Computed values

amorphous InGaZnO$_{4}$, Zn atom (neighbours O at 2.01, 2.03, 2.06 and 2.09 Å; H at 1.90 Å; nearest metal Zn at 2.86 Å; 1.9 Å from the defect) at an O vacancy holding one H (charge +1; as H on metal; the missing O was bonded to 1 In, 2 Ga and 1 Zn; nearest metals Zn at 2.0 Å, Ga at 2.2 Å, In at 2.3 Å, Zn at 3.3 Å and Ga at 3.4 Å) / r2SCAN ΔSCF (remark: not checked against measurements; a learned potential made the glass; includes a lasting rearrangement of the glass; without the cell's charged background, about 0.2 eV higher per unit of positive charge) / Zn 2p BE shift vs. mean Zn BE of the defect-free film -0.23 eV